Relaxed structures from a DFT study of Co at the coincidence interface of Mo(110) with N-terminated wurtzite AlN(000-1)

They can include metastable forms and reference structures, such as a clean host or a free molecule. Learned potentials proposed many of the starting structures, and made any amorphous part.

A periodic cell (Al40CoMo71N40, net moment 2.4 μB), relaxed in r2SCAN with the first 32 atoms held:
152
Lattice="-2.7286 7.7175 0 -10.9142 0 0 -1.0442 -0.6612 23.7837" pbc="T T T"
N -10.884 4.419 20.343
N -5.427 4.419 20.343
N -8.123 -0.19 20.369
N -2.667 -0.19 20.369
N -10.875 1.337 20.422
N -5.418 1.337 20.422
N -8.164 2.907 20.392
N -2.707 2.907 20.392
N -13.583 5.993 20.377
N -8.126 5.993 20.377
Al -9.059 1.349 21.027
Al -3.602 1.349 21.027
Al -11.819 2.879 21.017
Al -6.362 2.879 21.017
Al -9.093 4.477 21.002
Al -3.636 4.477 21.002
Al -11.752 5.965 21.004
Al -6.295 5.965 21.004
Al -11.789 -0.212 21.061
Al -6.333 -0.212 21.061
Mo -10.664 1.088 23.52
Mo -5.207 1.088 23.52
Mo -7.94 1.014 23.633
Mo -2.483 1.014 23.633
Mo -8.805 3.602 23.628
Mo -3.348 3.602 23.628
Mo -9.786 6.134 23.608
Mo -4.329 6.134 23.608
Mo -11.526 3.683 23.651
Mo -6.069 3.683 23.651
Mo -12.526 6.201 23.652
Mo -7.07 6.201 23.652
Mo -10.527 0.434 2.023
Mo -7.812 0.429 2.001
Mo -5.07 0.432 2.021
Mo -2.354 0.429 2.002
Mo -11.42 2.987 2.011
Mo -8.709 2.984 2.019
Mo -5.961 2.986 2.012
Mo -3.251 2.984 2.021
Mo -12.351 5.562 2.035
Mo -9.609 5.577 2.041
Mo -6.894 5.562 2.031
Mo -4.149 5.578 2.038
Mo -4.156 1.701 4.24
Mo -7.798 4.278 4.25
Mo -8.712 6.857 4.248
Mo -3.255 6.857 4.247
Mo -9.62 1.707 4.253
Mo -6.889 1.709 4.256
Mo -1.431 1.708 4.255
Mo -10.523 4.275 4.26
Mo -5.066 4.276 4.256
Mo -2.34 4.279 4.251
Mo -5.976 6.849 4.261
Mo -11.438 6.857 4.25
Mo -10.526 0.419 6.485
Mo -7.8 0.42 6.483
Mo -5.07 0.42 6.486
Mo -2.341 0.419 6.481
Mo -11.46 3.006 6.487
Mo -8.704 2.993 6.49
Mo -5.978 2.99 6.457
Mo -3.251 2.988 6.477
Mo -12.346 5.558 6.475
Mo -9.625 5.565 6.481
Mo -6.885 5.556 6.475
Mo -4.144 5.551 6.504
Mo -9.655 1.712 8.703
Mo -6.926 1.69 8.725
Mo -4.162 1.726 8.688
Mo -1.466 1.692 8.712
Mo -10.52 4.292 8.701
Mo -7.796 4.271 8.678
Mo -5.046 4.277 8.704
Co -2.333 4.26 8.671
Mo -11.436 6.843 8.727
Mo -8.68 6.838 8.708
Mo -3.227 6.826 8.703
Mo -5.955 6.857 8.726
Mo -4.063 5.457 10.821
Mo -10.598 0.371 10.877
Mo -5.137 0.399 10.882
Mo -2.285 0.45 10.863
Mo -7.748 0.452 10.858
Mo -3.343 2.93 10.905
Mo -11.602 3.021 10.876
Mo -8.842 2.964 10.892
Mo -6.096 2.994 10.896
Mo -9.558 5.48 10.885
Mo -12.225 5.561 10.87
Mo -6.739 5.598 10.881
N -9.031 1.35 12.745
N -3.578 1.358 12.732
N -6.368 -0.166 12.815
N -0.908 -0.148 12.828
N -9.084 4.417 12.866
N -3.621 4.421 12.866
N -11.772 2.909 13.024
N -6.314 2.908 13.022
N -11.828 5.968 12.979
N -6.378 5.963 13.001
Al -8.17 -0.205 13.497
Al -2.71 -0.206 13.494
Al -10.867 1.376 13.486
Al -5.412 1.37 13.484
Al -8.108 2.9 13.521
Al -2.649 2.908 13.526
Al -10.879 4.44 13.514
Al -5.414 4.442 13.514
Al -13.634 5.986 13.464
Al -8.175 5.977 13.478
N -8.142 -0.173 15.38
N -2.686 -0.171 15.378
N -10.848 1.344 15.379
N -5.393 1.34 15.375
N -8.152 2.895 15.399
N -2.695 2.894 15.402
N -10.865 4.448 15.417
N -5.405 4.445 15.417
N -13.621 5.992 15.37
N -8.168 5.99 15.378
Al -6.336 -0.187 15.99
Al -0.878 -0.185 15.986
Al -9.064 1.356 16.012
Al -3.608 1.355 16.012
Al -11.785 2.892 15.982
Al -6.328 2.892 15.981
Al -9.069 4.447 16.002
Al -3.609 4.449 16
Al -11.804 5.99 15.972
Al -6.346 5.989 15.969
N -11.798 -0.185 17.875
N -6.341 -0.185 17.877
N -9.077 1.355 17.898
N -3.621 1.356 17.898
N -11.805 2.881 17.881
N -6.348 2.881 17.881
N -9.067 4.446 17.887
N -3.609 4.447 17.886
N -11.802 5.992 17.866
N -6.345 5.992 17.865
Al -8.143 -0.19 18.485
Al -2.686 -0.19 18.483
Al -10.882 1.346 18.506
Al -5.425 1.346 18.507
Al -8.156 2.903 18.495
Al -2.699 2.903 18.494
Al -10.886 4.437 18.461
Al -5.428 4.437 18.46
Al -13.601 5.993 18.485
Al -8.144 5.993 18.485

A slab (Al40CoMo72N40, net moment 7.3 μB), relaxed in r2SCAN with the first 32 atoms held:
153
Lattice="-2.7286 7.7175 0 -10.9142 0 0 0 0 34.56" pbc="T T F"
N -8.164 2.907 13.831
N -2.707 2.907 13.831
N -10.884 4.419 13.782
N -5.427 4.419 13.782
N -8.126 5.993 13.817
N -2.669 5.993 13.817
N -10.852 7.528 13.809
N -5.396 7.528 13.809
N -10.875 1.337 13.861
N -5.418 1.337 13.861
Al -9.093 4.477 14.441
Al -3.636 4.477 14.441
Al -11.752 5.965 14.443
Al -6.295 5.965 14.443
Al -9.059 1.349 14.467
Al -3.602 1.349 14.467
Al -11.819 2.879 14.457
Al -6.362 2.879 14.457
Al -9.062 7.506 14.5
Al -3.604 7.506 14.5
Mo -10.664 1.088 16.959
Mo -5.207 1.088 16.959
Mo -9.786 6.134 17.048
Mo -4.329 6.134 17.048
Mo -7.94 1.014 17.072
Mo -2.483 1.014 17.072
Mo -8.805 3.602 17.067
Mo -3.348 3.602 17.067
Mo -11.526 3.683 17.09
Mo -6.069 3.683 17.09
Mo -12.526 6.201 17.091
Mo -7.07 6.201 17.091
Co -9.95 2.891 5.478
N -9.139 1.46 6.369
N -11.68 2.91 6.386
N -9.141 4.353 6.377
N -6.324 2.881 6.518
N -9.1 7.521 6.518
N -3.646 7.515 6.535
N -3.593 1.347 6.594
N -3.583 4.43 6.607
N -6.378 5.944 6.609
N -11.823 6.035 6.567
Al -5.466 1.341 6.912
Al -2.581 2.888 6.891
Al -8.243 5.963 6.871
Al -2.681 6.048 6.942
Al -10.897 7.565 6.863
Al -10.947 1.261 7.041
Al -8.032 2.907 7.029
Al -5.429 4.363 6.967
Al -10.942 4.547 7.046
Al -5.381 7.492 6.973
N -2.659 2.888 8.843
N -8.154 5.945 8.838
N -5.388 1.346 8.885
N -10.871 1.357 8.929
N -8.152 2.897 8.919
N -10.87 4.444 8.936
N -5.4 4.445 8.907
N -2.696 5.97 8.912
N -5.444 7.519 8.907
N -10.887 7.577 8.864
Al -3.61 1.353 9.43
Al -6.323 2.879 9.407
Al -3.595 4.435 9.43
Al -11.8 6.02 9.395
Al -6.358 5.973 9.427
Al -9.069 7.524 9.357
Al -3.623 7.51 9.415
Al -9.069 1.359 9.465
Al -11.787 2.897 9.46
Al -9.067 4.437 9.455
N -6.349 2.88 11.347
N -11.797 5.997 11.336
N -6.35 5.981 11.345
N -9.066 7.522 11.315
N -3.617 7.526 11.345
N -9.079 1.358 11.379
N -3.615 1.359 11.358
N -11.813 2.885 11.37
N -9.071 4.446 11.362
N -3.611 4.433 11.351
Al -10.885 1.339 11.915
Al -5.424 1.337 11.894
Al -8.154 2.903 11.909
Al -2.703 2.899 11.919
Al -10.889 4.444 11.88
Al -5.427 4.428 11.877
Al -8.149 5.994 11.899
Al -2.685 5.989 11.886
Al -10.863 7.528 11.89
Al -5.416 7.525 11.893
Mo -9.752 2.329 19.231
Mo -7.005 2.326 19.226
Mo -4.294 2.329 19.231
Mo -1.548 2.326 19.226
Mo -7.939 4.907 19.246
Mo -2.482 4.907 19.246
Mo -11.582 7.489 19.214
Mo -8.84 7.492 19.232
Mo -6.125 7.488 19.214
Mo -3.383 7.492 19.232
Mo -10.651 4.918 19.254
Mo -5.194 4.918 19.254
Mo -10.658 1.05 21.461
Mo -5.201 1.05 21.461
Mo -7.93 1.052 21.461
Mo -2.473 1.052 21.461
Mo -11.569 3.624 21.467
Mo -8.837 3.618 21.464
Mo -6.112 3.624 21.466
Mo -3.38 3.618 21.464
Mo -12.481 6.197 21.467
Mo -9.754 6.201 21.463
Mo -7.024 6.197 21.467
Mo -4.296 6.201 21.463
Mo -9.748 2.339 23.698
Mo -7.021 2.336 23.695
Mo -4.291 2.339 23.698
Mo -1.564 2.336 23.695
Mo -10.659 4.907 23.699
Mo -7.932 4.913 23.697
Mo -5.202 4.907 23.699
Mo -2.475 4.913 23.697
Mo -11.569 7.484 23.696
Mo -8.842 7.484 23.696
Mo -6.112 7.484 23.696
Mo -3.385 7.484 23.696
Mo -10.66 1.052 25.938
Mo -7.931 1.051 25.939
Mo -5.203 1.052 25.938
Mo -2.474 1.051 25.939
Mo -11.569 3.626 25.938
Mo -8.84 3.622 25.938
Mo -6.112 3.626 25.938
Mo -3.383 3.622 25.938
Mo -12.479 6.196 25.937
Mo -9.75 6.197 25.939
Mo -7.022 6.196 25.937
Mo -4.293 6.197 25.939
Mo -9.751 2.34 28.063
Mo -7.021 2.338 28.063
Mo -4.293 2.34 28.063
Mo -1.564 2.338 28.063
Mo -10.659 4.909 28.063
Mo -7.931 4.911 28.064
Mo -5.202 4.909 28.063
Mo -2.474 4.911 28.064
Mo -11.57 7.483 28.063
Mo -8.84 7.481 28.063
Mo -6.113 7.483 28.063
Mo -3.383 7.481 28.063

A slab (Al40CoMo72N40, net moment 7.3 μB), relaxed in r2SCAN with the first 32 atoms held:
153
Lattice="-2.7286 7.7175 0 -10.9142 0 0 0 0 34.56" pbc="T T F"
N -8.164 2.907 13.831
N -2.707 2.907 13.831
N -10.884 4.419 13.782
N -5.427 4.419 13.782
N -8.126 5.993 13.817
N -2.669 5.993 13.817
N -10.852 7.528 13.809
N -5.396 7.528 13.809
N -10.875 1.337 13.861
N -5.418 1.337 13.861
Al -9.093 4.477 14.441
Al -3.636 4.477 14.441
Al -11.752 5.965 14.443
Al -6.295 5.965 14.443
Al -9.059 1.349 14.467
Al -3.602 1.349 14.467
Al -11.819 2.879 14.457
Al -6.362 2.879 14.457
Al -9.062 7.506 14.5
Al -3.604 7.506 14.5
Mo -10.664 1.088 16.959
Mo -5.207 1.088 16.959
Mo -9.786 6.134 17.048
Mo -4.329 6.134 17.048
Mo -7.94 1.014 17.072
Mo -2.483 1.014 17.072
Mo -8.805 3.602 17.067
Mo -3.348 3.602 17.067
Mo -11.526 3.683 17.09
Mo -6.069 3.683 17.09
Mo -12.526 6.201 17.091
Mo -7.07 6.201 17.091
Co -7.266 1.368 5.307
N -8.965 1.349 6.396
N -6.398 2.802 6.395
N -9.131 7.603 6.402
N -3.644 4.397 6.508
N -9.085 4.467 6.531
N -3.589 7.516 6.487
N -3.603 1.329 6.644
N -11.775 2.866 6.61
N -6.363 5.966 6.588
N -11.827 5.959 6.666
Al -10.793 1.278 6.852
Al -5.429 4.34 6.861
Al -2.78 5.948 6.902
Al -8.236 6.02 6.875
Al -5.334 7.504 6.942
Al -5.42 1.342 7.043
Al -2.705 2.93 6.963
Al -8.192 2.974 7.006
Al -10.818 4.426 6.982
Al -10.889 7.518 7.061
N -10.839 1.365 8.844
N -5.45 4.422 8.85
N -5.41 1.358 8.933
N -8.142 2.897 8.924
N -2.675 2.871 8.902
N -10.891 4.436 8.92
N -8.146 6.022 8.857
N -2.679 5.973 8.884
N -10.874 7.524 8.948
N -5.418 7.52 8.886
Al -11.786 2.874 9.433
Al -3.625 4.433 9.37
Al -9.061 4.463 9.392
Al -6.349 5.976 9.405
Al -3.589 7.533 9.369
Al -3.601 1.34 9.453
Al -9.067 1.366 9.454
Al -6.349 2.898 9.451
Al -11.814 5.973 9.454
Al -9.06 7.529 9.46
N -3.622 4.439 11.323
N -9.071 4.455 11.336
N -6.341 5.983 11.334
N -3.609 7.531 11.319
N -3.617 1.349 11.371
N -9.081 1.356 11.374
N -11.805 2.876 11.36
N -6.351 2.884 11.37
N -11.804 5.983 11.363
N -9.067 7.53 11.365
Al -10.884 1.338 11.915
Al -5.42 1.346 11.92
Al -8.163 2.91 11.901
Al -2.703 2.905 11.897
Al -10.881 4.431 11.878
Al -5.425 4.435 11.879
Al -8.141 5.988 11.899
Al -2.698 5.986 11.883
Al -10.874 7.527 11.901
Al -5.406 7.522 11.889
Mo -9.752 2.329 19.231
Mo -7.005 2.326 19.226
Mo -4.294 2.329 19.231
Mo -1.548 2.326 19.226
Mo -7.94 4.907 19.246
Mo -2.482 4.907 19.246
Mo -11.582 7.489 19.214
Mo -8.84 7.492 19.232
Mo -6.125 7.488 19.214
Mo -3.383 7.492 19.231
Mo -10.651 4.918 19.254
Mo -5.194 4.918 19.253
Mo -10.658 1.05 21.461
Mo -5.201 1.05 21.461
Mo -7.93 1.052 21.461
Mo -2.473 1.052 21.461
Mo -11.569 3.624 21.466
Mo -8.837 3.618 21.464
Mo -6.112 3.624 21.466
Mo -3.38 3.618 21.464
Mo -12.481 6.197 21.467
Mo -9.754 6.201 21.463
Mo -7.024 6.197 21.467
Mo -4.296 6.201 21.463
Mo -9.748 2.339 23.698
Mo -7.021 2.336 23.695
Mo -4.291 2.339 23.698
Mo -1.564 2.336 23.695
Mo -10.659 4.907 23.699
Mo -7.932 4.913 23.697
Mo -5.202 4.907 23.699
Mo -2.475 4.913 23.697
Mo -11.569 7.484 23.696
Mo -8.842 7.484 23.696
Mo -6.112 7.484 23.696
Mo -3.385 7.484 23.696
Mo -10.66 1.052 25.938
Mo -7.931 1.051 25.939
Mo -5.203 1.052 25.938
Mo -2.474 1.051 25.939
Mo -11.569 3.626 25.938
Mo -8.84 3.622 25.938
Mo -6.112 3.626 25.938
Mo -3.383 3.622 25.938
Mo -12.479 6.196 25.937
Mo -9.75 6.197 25.939
Mo -7.022 6.196 25.937
Mo -4.293 6.197 25.939
Mo -9.751 2.34 28.063
Mo -7.021 2.338 28.063
Mo -4.293 2.34 28.063
Mo -1.564 2.338 28.063
Mo -10.659 4.909 28.063
Mo -7.931 4.911 28.064
Mo -5.202 4.909 28.063
Mo -2.474 4.911 28.064
Mo -11.57 7.483 28.063
Mo -8.84 7.481 28.063
Mo -6.113 7.483 28.063
Mo -3.383 7.481 28.063

A slab (Al40CoMo71N40, net moment 8.5 μB), relaxed in r2SCAN with the first 32 atoms held:
152
Lattice="-2.7286 7.7175 0 -10.9142 0 0 0 0 34.56" pbc="T T F"
N -8.164 2.907 13.831
N -2.707 2.907 13.831
N -10.884 4.419 13.782
N -5.427 4.419 13.782
N -8.126 5.993 13.817
N -2.669 5.993 13.817
N -10.852 7.528 13.809
N -5.396 7.528 13.809
N -10.875 1.337 13.861
N -5.418 1.337 13.861
Al -9.093 4.477 14.441
Al -3.636 4.477 14.441
Al -11.752 5.965 14.443
Al -6.295 5.965 14.443
Al -9.059 1.349 14.467
Al -3.602 1.349 14.467
Al -11.819 2.879 14.457
Al -6.362 2.879 14.457
Al -9.062 7.506 14.5
Al -3.604 7.506 14.5
Mo -10.664 1.088 16.959
Mo -5.207 1.088 16.959
Mo -9.786 6.134 17.048
Mo -4.329 6.134 17.048
Mo -7.94 1.014 17.072
Mo -2.483 1.014 17.072
Mo -8.805 3.602 17.067
Mo -3.348 3.602 17.067
Mo -11.526 3.683 17.09
Mo -6.069 3.683 17.09
Mo -12.526 6.201 17.091
Mo -7.07 6.201 17.091
N -11.808 2.896 6.503
N -6.351 2.896 6.503
N -9.079 7.529 6.5
N -3.622 7.529 6.5
N -9.083 1.353 6.619
N -3.626 1.353 6.619
N -9.078 4.442 6.628
N -3.621 4.442 6.627
N -11.805 5.981 6.627
N -6.348 5.981 6.627
Al -10.947 1.354 6.898
Al -5.49 1.354 6.898
Al -8.088 2.896 6.956
Al -2.631 2.896 6.956
Al -10.915 4.376 6.964
Al -5.458 4.376 6.963
Al -8.186 6.047 6.956
Al -2.729 6.047 6.956
Al -10.817 7.528 6.954
Al -5.359 7.528 6.953
N -10.861 1.353 8.888
N -5.404 1.353 8.888
N -8.159 2.893 8.902
N -2.701 2.893 8.901
N -10.864 4.452 8.907
N -5.407 4.452 8.907
N -8.134 5.968 8.897
N -2.677 5.968 8.897
N -10.886 7.531 8.899
N -5.429 7.531 8.899
Al -9.081 1.353 9.442
Al -3.624 1.353 9.441
Al -11.793 2.887 9.399
Al -6.336 2.887 9.399
Al -9.064 4.439 9.443
Al -3.607 4.439 9.443
Al -11.794 5.987 9.441
Al -6.337 5.987 9.441
Al -9.06 7.531 9.393
Al -3.603 7.531 9.393
N -11.809 2.884 11.345
N -6.352 2.884 11.345
N -9.069 7.527 11.333
N -3.612 7.527 11.333
N -9.077 1.354 11.368
N -3.62 1.354 11.368
N -9.072 4.445 11.358
N -3.615 4.445 11.358
N -11.799 5.987 11.354
N -6.342 5.987 11.354
Al -10.883 1.344 11.901
Al -5.426 1.344 11.902
Al -8.156 2.901 11.903
Al -2.699 2.9 11.903
Al -10.887 4.431 11.881
Al -5.429 4.43 11.88
Al -8.147 5.992 11.896
Al -2.69 5.992 11.896
Al -10.867 7.529 11.895
Al -5.41 7.529 11.895
Mo -9.75 2.329 19.232
Mo -7.005 2.325 19.225
Mo -4.293 2.329 19.233
Mo -1.547 2.326 19.226
Mo -7.941 4.907 19.245
Mo -2.483 4.908 19.244
Mo -11.583 7.489 19.217
Mo -8.84 7.491 19.232
Mo -6.125 7.488 19.215
Mo -3.384 7.493 19.232
Mo -10.652 4.917 19.255
Mo -5.196 4.917 19.255
Mo -5.202 1.05 21.461
Mo -10.66 1.051 21.463
Mo -7.931 1.05 21.461
Mo -2.474 1.05 21.464
Mo -11.57 3.625 21.463
Mo -8.837 3.616 21.462
Mo -6.115 3.624 21.467
Mo -3.377 3.617 21.465
Mo -12.481 6.198 21.467
Mo -9.752 6.198 21.465
Mo -7.024 6.198 21.47
Mo -4.296 6.2 21.463
Mo -9.747 2.34 23.696
Mo -7.019 2.335 23.702
Mo -4.293 2.338 23.693
Mo -1.563 2.336 23.697
Mo -10.661 4.905 23.698
Mo -7.934 4.912 23.699
Mo -5.202 4.907 23.694
Mo -2.478 4.913 23.703
Mo -11.57 7.483 23.693
Mo -8.845 7.484 23.696
Mo -6.113 7.483 23.691
Mo -3.382 7.483 23.696
Mo -10.654 1.044 25.944
Mo -5.183 1.036 25.949
Mo -7.931 1.052 25.94
Mo -2.473 1.062 25.92
Mo -11.568 3.622 25.945
Mo -8.843 3.624 25.947
Mo -6.101 3.622 25.936
Mo -3.394 3.623 25.935
Mo -12.481 6.193 25.938
Mo -9.757 6.203 25.943
Mo -7.025 6.184 25.918
Mo -4.315 6.211 25.947
Mo -1.594 2.317 28.035
Mo -7.906 4.933 28.034
Co -6.127 7.49 27.97
Mo -3.369 7.474 28.043
Mo -9.74 2.337 28.06
Mo -7.004 2.33 28.055
Mo -4.317 2.344 28.063
Mo -10.672 4.91 28.059
Mo -5.18 4.901 28.054
Mo -2.492 4.917 28.055
Mo -11.569 7.482 28.078
Mo -8.857 7.49 28.05

A slab (Al40CoMo72N40, net moment 8.1 μB), relaxed in r2SCAN with the first 32 atoms held:
153
Lattice="-2.7286 7.7175 0 -10.9142 0 0 0 0 34.56" pbc="T T F"
N -8.164 2.907 13.831
N -2.707 2.907 13.831
N -10.884 4.419 13.782
N -5.427 4.419 13.782
N -8.126 5.993 13.817
N -2.669 5.993 13.817
N -10.852 7.528 13.809
N -5.396 7.528 13.809
N -10.875 1.337 13.861
N -5.418 1.337 13.861
Al -9.093 4.477 14.441
Al -3.636 4.477 14.441
Al -11.752 5.965 14.443
Al -6.295 5.965 14.443
Al -9.059 1.349 14.467
Al -3.602 1.349 14.467
Al -11.819 2.879 14.457
Al -6.362 2.879 14.457
Al -9.062 7.506 14.5
Al -3.604 7.506 14.5
Mo -10.664 1.088 16.959
Mo -5.207 1.088 16.959
Mo -9.786 6.134 17.048
Mo -4.329 6.134 17.048
Mo -7.94 1.014 17.072
Mo -2.483 1.014 17.072
Mo -8.805 3.602 17.067
Mo -3.348 3.602 17.067
Mo -11.526 3.683 17.09
Mo -6.069 3.683 17.09
Mo -12.526 6.201 17.091
Mo -7.07 6.201 17.091
N -11.808 2.896 6.504
N -6.351 2.896 6.503
N -9.079 7.528 6.5
N -3.622 7.528 6.5
N -9.083 1.353 6.619
N -3.626 1.353 6.619
N -9.078 4.442 6.627
N -3.621 4.442 6.627
N -11.805 5.981 6.627
N -6.348 5.981 6.627
Al -10.947 1.353 6.898
Al -5.49 1.353 6.898
Al -8.089 2.896 6.956
Al -2.632 2.896 6.956
Al -10.915 4.377 6.963
Al -5.458 4.377 6.964
Al -8.186 6.047 6.956
Al -2.729 6.047 6.955
Al -10.817 7.528 6.953
Al -5.359 7.528 6.953
N -10.861 1.353 8.888
N -5.404 1.353 8.888
N -8.159 2.894 8.902
N -2.702 2.893 8.902
N -10.865 4.452 8.907
N -5.408 4.452 8.907
N -8.134 5.968 8.897
N -2.677 5.968 8.897
N -10.886 7.531 8.899
N -5.429 7.531 8.899
Al -9.081 1.353 9.441
Al -3.623 1.353 9.441
Al -11.793 2.887 9.399
Al -6.336 2.887 9.399
Al -9.064 4.439 9.443
Al -3.607 4.439 9.443
Al -11.794 5.987 9.441
Al -6.337 5.987 9.441
Al -9.061 7.531 9.393
Al -3.603 7.531 9.393
N -11.809 2.884 11.345
N -6.352 2.884 11.345
N -9.069 7.527 11.333
N -3.612 7.527 11.333
N -9.077 1.354 11.368
N -3.62 1.354 11.368
N -9.072 4.445 11.358
N -3.615 4.445 11.358
N -11.799 5.987 11.354
N -6.342 5.987 11.354
Al -10.883 1.344 11.902
Al -5.426 1.344 11.902
Al -8.156 2.9 11.903
Al -2.699 2.9 11.903
Al -10.887 4.431 11.88
Al -5.43 4.431 11.88
Al -8.147 5.992 11.896
Al -2.69 5.992 11.896
Al -10.867 7.529 11.894
Al -5.41 7.529 11.895
Mo -9.752 2.329 19.231
Mo -7.006 2.327 19.225
Mo -4.294 2.328 19.23
Mo -1.548 2.326 19.227
Mo -7.94 4.908 19.245
Mo -2.482 4.907 19.246
Mo -11.582 7.489 19.214
Mo -8.84 7.494 19.233
Mo -6.125 7.488 19.214
Mo -3.383 7.491 19.232
Mo -10.651 4.919 19.254
Mo -5.195 4.917 19.254
Mo -10.658 1.049 21.462
Mo -5.203 1.049 21.459
Mo -7.931 1.051 21.462
Mo -2.474 1.051 21.463
Mo -11.569 3.624 21.468
Mo -8.837 3.618 21.466
Mo -6.11 3.624 21.464
Mo -3.38 3.618 21.465
Mo -12.481 6.197 21.47
Mo -9.756 6.199 21.464
Mo -7.024 6.197 21.467
Mo -4.295 6.202 21.464
Mo -9.753 2.341 23.695
Mo -7.024 2.335 23.698
Mo -4.288 2.339 23.701
Mo -1.559 2.333 23.693
Mo -10.661 4.909 23.704
Mo -7.932 4.913 23.697
Mo -5.206 4.909 23.697
Mo -2.474 4.912 23.694
Mo -11.57 7.484 23.694
Mo -8.838 7.482 23.694
Mo -6.111 7.483 23.696
Mo -3.383 7.482 23.701
Mo -5.201 1.045 25.936
Mo -2.461 1.04 25.943
Mo -10.658 1.056 25.942
Mo -7.92 1.075 25.911
Mo -11.572 3.621 25.942
Mo -8.853 3.633 25.942
Mo -6.114 3.632 25.936
Mo -3.394 3.599 25.91
Mo -12.48 6.196 25.942
Mo -9.75 6.201 25.941
Mo -7.023 6.196 25.938
Mo -4.293 6.192 25.941
Mo -7.026 2.332 28.044
Mo -4.289 2.344 28.045
Mo -1.549 2.322 28.077
Mo -9.766 2.354 28.078
Mo -10.682 4.927 28.136
Mo -7.944 4.915 28.071
Mo -5.211 4.914 28.07
Mo -2.5 4.878 28.083
Mo -11.545 7.515 28.081
Mo -8.832 7.475 28.071
Mo -6.101 7.479 28.069
Mo -3.36 7.462 28.137
Co -12.476 6.195 29.837

A slab (Al40CoMo71N40, net moment 7.3 μB), relaxed in r2SCAN with the first 32 atoms held:
152
Lattice="-2.7286 7.7175 0 -10.9142 0 0 0 0 34.56" pbc="T T F"
N -8.164 2.907 13.831
N -2.707 2.907 13.831
N -10.884 4.419 13.782
N -5.427 4.419 13.782
N -8.126 5.993 13.817
N -2.669 5.993 13.817
N -10.852 7.528 13.809
N -5.396 7.528 13.809
N -10.875 1.337 13.861
N -5.418 1.337 13.861
Al -9.093 4.477 14.441
Al -3.636 4.477 14.441
Al -11.752 5.965 14.443
Al -6.295 5.965 14.443
Al -9.059 1.349 14.467
Al -3.602 1.349 14.467
Al -11.819 2.879 14.457
Al -6.362 2.879 14.457
Al -9.062 7.506 14.5
Al -3.604 7.506 14.5
Mo -10.664 1.088 16.959
Mo -5.207 1.088 16.959
Mo -9.786 6.134 17.048
Mo -4.329 6.134 17.048
Mo -7.94 1.014 17.072
Mo -2.483 1.014 17.072
Mo -8.805 3.602 17.067
Mo -3.348 3.602 17.067
Mo -11.526 3.683 17.09
Mo -6.069 3.683 17.09
Mo -12.526 6.201 17.091
Mo -7.07 6.201 17.091
Co -1.81 1.368 5.306
N -3.508 1.349 6.396
N -11.856 2.802 6.395
N -3.674 7.604 6.402
N -9.102 4.397 6.508
N -3.628 4.467 6.532
N -9.046 7.516 6.487
N -9.061 1.329 6.643
N -6.318 2.866 6.61
N -11.82 5.966 6.588
N -6.37 5.959 6.667
Al -5.336 1.278 6.852
Al -10.886 4.34 6.861
Al -8.238 5.948 6.902
Al -2.779 6.021 6.875
Al -10.791 7.504 6.942
Al -10.878 1.342 7.042
Al -8.162 2.93 6.963
Al -2.735 2.974 7.007
Al -5.361 4.426 6.982
Al -5.432 7.518 7.06
N -5.382 1.365 8.844
N -10.907 4.422 8.85
N -10.867 1.358 8.933
N -8.132 2.871 8.902
N -2.685 2.897 8.924
N -5.434 4.436 8.92
N -8.136 5.973 8.884
N -2.689 6.022 8.857
N -10.876 7.52 8.885
N -5.417 7.524 8.948
Al -6.329 2.874 9.434
Al -9.082 4.433 9.371
Al -3.604 4.464 9.392
Al -11.806 5.976 9.405
Al -9.046 7.533 9.369
Al -9.058 1.34 9.453
Al -3.61 1.366 9.454
Al -11.806 2.898 9.451
Al -6.357 5.973 9.454
Al -3.603 7.529 9.46
N -9.08 4.439 11.323
N -3.614 4.455 11.336
N -11.799 5.983 11.334
N -9.066 7.531 11.319
N -9.075 1.349 11.371
N -3.624 1.356 11.374
N -11.808 2.884 11.37
N -6.348 2.876 11.36
N -6.346 5.983 11.363
N -3.61 7.53 11.365
Al -10.877 1.346 11.919
Al -5.427 1.338 11.915
Al -8.16 2.905 11.897
Al -2.706 2.909 11.901
Al -10.882 4.435 11.879
Al -5.424 4.431 11.878
Al -8.155 5.986 11.883
Al -2.684 5.988 11.899
Al -10.863 7.522 11.888
Al -5.417 7.527 11.901
Mo -9.75 2.33 19.233
Mo -7.005 2.325 19.224
Mo -4.293 2.33 19.234
Mo -1.547 2.325 19.226
Mo -7.941 4.907 19.245
Mo -2.483 4.908 19.244
Mo -11.582 7.489 19.219
Mo -8.839 7.491 19.232
Mo -6.125 7.488 19.215
Mo -3.385 7.493 19.231
Mo -10.653 4.917 19.255
Mo -5.196 4.916 19.256
Mo -7.928 1.048 21.459
Mo -5.2 1.047 21.46
Mo -2.474 1.049 21.468
Mo -10.664 1.054 21.465
Mo -11.571 3.627 21.459
Mo -8.836 3.614 21.458
Mo -6.117 3.627 21.471
Mo -3.376 3.614 21.469
Mo -12.484 6.199 21.465
Mo -9.749 6.195 21.467
Mo -7.023 6.199 21.474
Mo -4.298 6.202 21.463
Mo -9.748 2.342 23.683
Mo -7.019 2.338 23.696
Mo -4.295 2.336 23.694
Mo -1.569 2.322 23.711
Mo -10.661 4.903 23.685
Mo -7.927 4.925 23.713
Mo -5.199 4.909 23.695
Mo -2.477 4.909 23.698
Mo -11.57 7.483 23.682
Mo -8.841 7.486 23.697
Mo -6.113 7.483 23.71
Mo -3.386 7.479 23.697
Mo -10.646 1.041 25.94
Mo -5.181 1.033 25.945
Mo -7.933 1.054 25.919
Mo -11.574 3.616 25.94
Mo -8.836 3.63 25.942
Mo -6.101 3.621 25.917
Mo -3.394 3.624 25.917
Mo -12.479 6.191 25.917
Mo -9.765 6.205 25.939
Mo -4.316 6.214 25.945
Mo -2.487 1.051 25.953
Mo -7.011 6.194 25.951
Mo -1.548 2.383 28.008
Mo -7.949 4.863 28.008
Mo -8.9 7.449 28.014
Mo -3.327 7.513 28.014
Mo -9.714 2.337 28.053
Mo -7.015 2.293 28.055
Mo -4.357 2.433 28.055
Mo -5.139 4.811 28.053
Mo -10.698 4.909 28.052
Mo -2.481 4.954 28.055
Mo -11.57 7.482 28.068
